Calculated properties

compound; symmetry; method; remark; Pugh's ratio B/G; longitudinal wave speed c_L [km s⁻¹]; v_t [km s⁻¹]; mean sound velocity v_m [km s⁻¹]; T_Debye [K]; κ_min [W m-1 K-1]
Tl2B2Se7; C2/c, monoclinic; r²SCAN+rVV10; -; 2.73; 2.50; 1.24; 1.39; 141; 0.32
BaZr(BO3)2 (barium zirconium borate); R-3c, rhombohedral; DFT-r2SCAN; -; 2.72; 5.77; 2.86; 3.21; 405; 1.1
Hf6GaSn; Pm-3; DFT-r2SCAN; metallic, and in good metals electrons carry most of the heat; 1.93; 3.95; 2.19; 2.44; 264; 0.61
MgB9N; R-3m, rhombohedral; DFT-r2SCAN; -; 1.21; 13.2; 8.30; 9.14; 1368; 4.2
NiCr3O6; R3, rhombohedral; r²SCAN+U; -; 2.32; 8.17; 4.27; 4.78; 669; 2.1
BaNi; R-3m, rhombohedral; r²SCAN+rVV10; metallic, and in good metals electrons carry most of the heat; 3.67; 2.41; 1.08; 1.22; 114; 0.25
Ca2Cu3AgGa4; P-4m2; DFT-r2SCAN; metallic, and in good metals electrons carry most of the heat; 2.97; 4.30; 2.07; 2.33; 264; 0.68
LaNiBC; P4/nmm, tetragonal; DFT-r2SCAN; metallic, and in good metals electrons carry most of the heat; 2.16; 5.89; 3.15; 3.52; 436; 1.2